| Crystal | Symmetry | Case | Functional | Remark | Result |
|---|---|---|---|---|---|
| In₇Ni₃ | #229 | (211) surface plane, non-spin-polarized | DFT-r2SCAN | - | surface energy 0.94 J/m² |
| Mn₃As | #63 | - | DFT-r2SCAN | - | largest atomic moment 3.93 μB; magnetisation 0.00 T; size of the spin polarisation at Fermi level 0.00 % |
| AuY₂Si₃ | #69 | - | DFT-r2SCAN | - | mean ε2 of the transitions between bands from 800 to 2500 nm 22.3; mean absorption of a small sphere in water from 700 to 1350 nm 5.2 μm² per μm³; mean absorption of a small sphere in water from 400 to 700 nm 13.5 μm² per μm³ |
| Ga₂Mn₅Si | #63 | double counting: fixed, bands: r2scan, kelvin: 600 | r²SCAN+DMFT at 600 K with a fixed double counting, paramagnetic, with an assumed rate for phonons | - | resistivity at 600 K by DMFT 199 μΩ cm; Seebeck coefficient at 600 K by DMFT -6.6 μV/K |
| BeZnO₂ | #122 | - | HSEsol | - | formation energy -2.23 eV per atom |
| Bi₂Sr₄O | #107 | - | r²SCAN, an upper bound | - | depth of the polar well 0.6 meV per atom; barrier to reversing the polarisation 0.6 meV per atom |
| pyroxene-type GaBiO₃ | - | - | a fit to the RPA's screening (on r²SCAN's bands) | - | inverse range of the screening 1.34 Å⁻¹ |
| Zn₅Ni | #189 | - | Meep, on r²SCAN+rVV10 | - | wire-grid extinction ratio at 365 nm 31.3 dB; wire-grid transmittance at 365 nm 71 % |
| NdNiBr | P-3m1 | - | r²SCAN+rVV10 | - | lattice thermal conductivity in r2SCAN with dispersion forces at 300 K in the best direction 4.9 W/(m K) |
| Mn3Nb6O11 | P-3m1 | - | r²SCAN+U | without LO-TO splitting | highest zone-center phonon frequency 683 cm⁻¹ |
| InMn₇N₂ | #123 | - | r²SCAN+DMFT at 600 K with no U on the anions and a fixed double counting | - | daylight transmittance of a metal's 10 nm film by DMFT 26 %; paramagnet's gap in DMFT's optics 0.0 eV; weight of the conductivity under 0.5 eV by DMFT, as a share of the bands' 58 %; absorption coefficient at 5000 nm by DMFT 20.3 per μm; reflectance at 5000 nm by DMFT 78 %; solar absorptance of a flat surface by DMFT 44.7 % |
| Al₇Au₃Ho | #167 | (11-23) surface plane | r²SCAN+rVV10 | - | surface energy 1.53 J/m² |